formula; method; magnetic moment [μB per atom]
inverse tetragonal Heusler Mn₂PtSn; PBE; 0.00